r2SCAN meta-GGA gives a neutral missing Sb atom in Ga$_{4}$PAs$_{2}$Sb (No. 38) (32-atom cell) a M$_{tot}$ per cell of 0.950 μ_B. r2SCAN meta-GGA predicts that a neutral missing Na atom (site 2 of 4) in sodium orthotitanate (Na$_{4}$TiO$_{4}$) (No. 2) (36-atom cell) has an average outward displacement of the defect's nearest neighbors of 0.250 Å and a maximum displacement of a host atom from its unrelaxed position of 0.580 Å.